Computed values

When Pt3SiY2 (No. 166) (using the Y2Rh3Si cell parameters) is calculated with DFT-PBEsol, the phonon contribution to the basal-plane electrical resistivity at 300 K is 32.95 micro-ohm cm, the phonon-limited resistivity along the c axis at 300 K is 12.89 micro-ohm cm, the λep is 0.404 and the electron MFP at 300 K is 6.671 nm.
We ran HSEsol on Ag2I5Rb3 (No. 71) and found that its calculated band gap is 3.02 eV.
We ran N12 on AgFGeSe (No. 129) (remark: without LO-TO splitting) and found that its top zone-centre optical mode is 248 1/cm.
We ran HSEsol on Ag3PtTa2 (No. 166) and found that its calculated band gap is 0.00 eV.
When CuLaSr (No. 63) is calculated with MACE-MPA-0 (machine-learned potential) (remark: doubtful: it relaxed to a cell whose proportions differ from the given one's by over 8%), the frequency of the lowest Γ-point optical mode (negative values denote imaginary frequencies) is 28.93 1/cm.
When CuIn3Y (No. 42) is calculated with HISS+SOC, the volume per atom is 22.5 Å^3/atom.
We ran PET-OMat-S+D3(BJ) (machine-learned potential) on F6HgRbSc (No. 149) (-2.4% [11-20] uniaxial strain) and found that its volume per atom is 19.3 Å^3/atom.
As measured, unstrained InN (wurtzite, P63mc) has a band gap of 0.7 eV (298 K, approximate). We ran DFT-HSE06 on InN (indium mononitride) (+3% [1-100] uniaxial strain) and found that its calculated band gap is 0.59 eV.
When Cl6Mo (No. 162) (at 1.5 GPa) is calculated with DFT (LDA), the calculated minimum direct band gap is 0.596 eV.
When GeS2Se2Si (No. 4) is calculated with PET-OMAD-S+D3(BJ) (machine-learned potential), the GH is 11.93 GPa, the VRH Young's modulus is 29.93 GPa, the maximum zone-centre vibrational frequency of the computational cell is 529.4 1/cm, the energy relative to the composition-weighted average of SiSSe and GeSSe in their P21/c forms is 1.825 meV per atom and the Voigt-Reuss-Hill Poisson ratio ν_VRH is 0.254.
We ran DFT (LDA) on BaSrSi4 (Immm) (remark: doubtful: it includes the strain energy of another functional's geometry) and found that its enthalpy of formation is -0.41 eV/atom.
We ran OFR2 on Ni3Zn (No. 221) and found that its net magnetization is 0.33 Bohr magnetons per atom.
When C4TiV4 (No. 87) is calculated with PET-OMAD-S (machine-learned potential), the compression modulus is 241 GPa.
When Ge2SSe (No. 166) is calculated with PET-OMAD-S (machine-learned potential), the GH is 34.96 GPa, the VRH Young's modulus is 89.06 GPa, the elastic modulus C11 is 110.4 GPa, the elastic modulus C12 is 33.53 GPa, the elastic modulus C13 is 53.02 GPa and the elastic modulus C33 is 90.83 GPa.
We ran DFT-PBEsol on FeB (iron monoboride) (No. 63) (+2.25% shear, axes [100] and [001]) (remark: without LO-TO splitting) and found that its top zone-centre optical mode is 747 1/cm.
We ran DFT-r2SCAN on CdO6PtSn2 (No. 65) (-0.75% [001] uniaxial strain) and found that its unit cell dimension a is 7.504 angstrom, its b is 10.37 angstrom, its length of lattice vector c is 3.222 angstrom, its density ρ is 8.486 g/cm3, its mean distance to the closest neighbouring atom is 2.066 angstrom and its shortest O nearest-neighbour distance is 2.003 angstrom.
We ran r2SCAN+rVV10 on Na2NiO2 (No. 166) (remark: doubtful: it includes the strain energy of another functional's geometry) and found that its enthalpy of formation is -1.16 eV/atom.
When Y2IrSi2 (P4/mbm) is calculated with DFT-r2SCAN, the volume per atom is 18.9 Å^3/atom.
We ran r2SCAN+SOC on TaTi3CN (Cm) and found that its electronic density of states near the Fermi level (within about 0.2 eV) is 0.707 states/eV per atom.
When antiperovskite NSbSr3 is calculated with PBEsol on HSE06 bands + SOC, the μn (directional avg., T = 300 K) is 129.2 cm²/Vs, the average in-plane electron mobility at 300 K (strain plane) is 129.2 cm²/Vs, the out-of-plane component of the electron mobility μn under in-plane strain (300 K) is 129.2 cm²/Vs, the Tr(μh)/3 at T = 300 K is 139.2 cm²/Vs, the average μh in the strain plane at 300 K is 139.2 cm²/Vs and the out-of-plane hole mobility at 300 K (normal to the strain plane) is 139.2 cm²/Vs.
We ran MACE-MPA-0+D3(BJ) (machine-learned potential) on O6SSrTe (No. 146) and found that its GH is 4.17 GPa, its VRH Young's modulus is 11.42 GPa, its elastic modulus C11 is 24.25 GPa, its elastic modulus C12 is 13.09 GPa, its elastic modulus C13 is 7.61 GPa and its elastic modulus C33 is 27.44 GPa.
We ran r2SCANh on zinc-blende AlP (F-43m) (+1% biaxial strain in the (110) plane) and found that its volume per atom is 20.7 Å^3/atom.
When BaGa3Mg (No. 119) is calculated with PET-OMAD-S (machine-learned potential), the enthalpy of formation is -0.40 eV/atom.
When ScTl2InCl6 (R3) (+3% uniaxial strain along [1-100]) is calculated with HSE06+BSE, the n(589 nm) with excitonic effects is 2.339.